Simulation summary

formula, symmetry, theory, "electron mean free path λ at 300 K (r2SCAN, with any SOC correction) [nm]", resistivity due to electron-phonon scattering at 300 K [μΩ-cm]
Sc5Ti3N8, "R-3m, no. 166", "phonons alone in r2SCAN, at 300 K", 8.0, 15.90